Calculated properties

At the HSE06 level, Hg2IrCu3 intermetallic (R-3m, #166) shows an average DOS within approximately ±0.4 eV of the Fermi level of 0.282 states/eV per atom and a maximum phonon frequency at Γ (simulation cell) of 295.1 1/cm. At the r2SCAN level, RuMoSi4C6 (P3m1) shows an average DOS within approximately ±0.4 eV of the Fermi level of 0.254 states/eV per atom. According to r2SCAN, La6InAgZn4 intermetallic (I4/mmm, #139) (uniaxial [001] strain of +2.4%, laterally clamped) has an average nearest-neighbor distance of 3.291 Å, a smallest first-neighbour distance of silver of 3.412 Å and a distance from Ag to its farthest first-shell neighbor of 3.987 Å. According to r2SCAN, CGeSi8 (R3m, #160) has an atomic volume of 18.4 Å3/atom. According to HISS, the manganese germanide Mn2Ge (P6_3/mmc, #194) has a calculated band gap Eg of 0.00 eV. According to r2SCAN, Ca4Au4As3P (Fmm2, #42) has an average DOS within approximately ±0.4 eV of the Fermi level of 0.210 states/eV per atom, a maximum phonon frequency at Γ (simulation cell) of 323.9 1/cm and a mixing energy relative to CaAuAs and CaAuP in the P-6m2 structure of -0.772 meV/atom. According to HSE06, TiAg5 (P-62m) has an E_form of 0.13 eV/atom. At the r²SCAN+D3(BJ) level, PdNb2S4Se2 (C2/m) shows an atomic volume of 20.1 Å3/atom. According to RPA@r²SCAN, HfSi2C3 (Imm2, #44) has an E_form of -0.15 eV/atom. According to evGW0@r²SCAN, HfSi2GeO8 (Cmm2, #35) has a calculated band gap Eg of 5.52 eV. According to HSE06, the lead zinc tin selenide PbZnSn2Se4 (C2/m, #12) has a calculated band gap Eg of 0.36 eV. According to r2SCAN, AgSb3S6 (C2/m, #12) has an atomic volume of 23.6 Å3/atom.